Computed values

CuIn3P2Te2 [P-4m2] by r2SCAN+rVV10 => elastic modulus c11 103 GPa, elastic modulus c12 29.7 GPa, elastic modulus c13 49.2 GPa, elastic modulus c33 84.0 GPa, elastic modulus c44 35.8 GPa, elastic modulus c66 17.2 GPa
La2CuPdO6 [P21/c, #14] by HSE06 hybrid DFT => highest Cu on-site moment magnitude within atom-centered spheres 0.76 μB
Y2Cr4Al3C3 [C2/c, #15] by r2SCAN meta-GGA => DOS(E_F) 0.40 per eV per atom
TaFe4Al [F-43m, #216] by r2SCAN meta-GGA => local magnetic moment on Ta -0.71 μB, local magnetic moment on Fe 2.29 μB, local magnetic moment on Al -0.10 μB
Zr3InN [R-3c, #167] by r2SCAN meta-GGA => E_form -1.0 eV atom⁻¹
SrAgAu2Ga [I-4m2, #119] by r2SCAN meta-GGA => DOS at the Fermi level (SOC included) 0.32 per eV per atom
TlFe2Br6Cl2 [P-3] by r2SCAN+U+rVV10 => E_hull 107 meV per atom, crystallographic density D_x 3.83 g/cm³, SOC-corrected formation energy -0.662 eV atom⁻¹
MgZr4 [I4/m, #87] by r2SCAN meta-GGA => bare intraband plasma frequency ħω_p 2.96 eV, unscreened plasma energy (minimum over polarisation directions) 2.87 eV, energy of the lowest-lying plasmon 15.30 eV, negative of the ratio of the real to the imaginary part of the permittivity at 633 nm 0.30, total solar absorptance of an opaque surface 37 %, T_lum (film thickness 10 nm) 23 %